Calculations on a (001) slab of lithium beryllium nitride (LiBeN) (P21/c) (7.1 Å slab) with r²SCAN yield a conduction band minimum below the vacuum level of 3.25 eV.
Calculations on the Ca-Pd-Ag compound Ca3Pd2Ag (P4/mmm) with r2SCAN+SOC yield a density of states N(E) averaged over approximately EF ± 0.2 eV of 0.352 states/eV per atom.
With GGA-PBEsol, we obtain for the Br_Se defect in BaAg2SiSe2Te2 (Fmm2) (1 out of 8) (remark: doubtful) a substitutional energy of 0.26 eV.
With PET-OMat-S (machine-learned potential), we obtain for Ba2LiAg3Ge4 (P-4m2) a bulk modulus B0 of 50 GPa.
With HSE, we obtain for beryllium mercury telluride (Be3HgTe4) (P-43m) a bulk modulus B0 of 55 GPa.
Calculations on GaGeS3 (P-31m) with HSE06+D3 yield an optical absorption threshold at 10 per micron of 2.991 eV, a 589 nm reflectivity of 22.40 %, a n at 589 nm of 2.797, an optical extinction coefficient at a wavelength of 589 nm of 0.000, a n at 193 nm of 2.679 and an optical extinction coefficient at a wavelength of 193 nm of 1.603.
Calculations on a (100) slab of Ba-Au-Ga-Al compound BaAu2GaAl (I-4m2) (4.5 Å slab) with HSE yield a density of states N(E) averaged over approximately EF ± 0.2 eV of 0.859 states/eV per atom.
With r²SCAN, we obtain for In5P2As2Sb (Cm) a lattice parameter a of 14.35 Å, a b-axis lattice constant of 4.324 Å and a cell parameter along the c axis of 10.59 Å.
With r2SCAN+rVV10, we obtain for a neutral Fe vacancy in Ba3RuFe2O9 (P-3m1) (30-atom cell) a density of states N(E) averaged over approximately EF ± 0.4 eV of 0.279 states/eV per atom, a spin polarization near EF of 80.85 %, a M_tot per cell of 16 Bohr magnetons and a maximum site-projected spin moment of 3.721 Bohr magnetons.
Calculations on the Sb_Se defect in BaYAgS2Se (Cmcm) (1 out of 6) with r2SCAN+D3(BJ) yield a calculated largest gap near EF of 1.125 eV and a calculated energy of the lowest unoccupied state relative to the highest occupied state of 0.000 eV.
Calculations on the Sn_V defect in calcium vanadium oxide (Ca3V2O8) (C2/m) (1 out of 8) with r²SCAN (remark: doubtful: two programs disagree under PBEsol) yield a substitutional energy of 7.17 eV.
With PET-OMat-S (machine-learned potential), we obtain for the Si_Ni defect in L12 PtNi3 (Pm-3m) (1 out of 24) a substitutional energy of -1.38 eV.
Calculations on a (10-10) slab of rubidium sodium rhodium bromide (Rb2NaRhBr6) (P-3m1) (12.7 Å slab) with vdW-DF-cx yield an ionization potential (IP) of 4.96 eV.
With r²SCAN, we obtain for a (010) slab of Hg2Zn3Se4Te (R3m) (8.4 Å slab) a surface energy σ of 0.23 J/m².
With TASK, we obtain for strontium palladium fluoride (SrPdF6) (R-3m) a calculated band gap of 2.61 eV.
Calculations on Zr6N7Br (R3) (intermediate defect pair) with HSE yield a calculated largest gap near EF of 2.179 eV and a calculated energy of the lowest unoccupied state relative to the highest occupied state of 0.178 eV.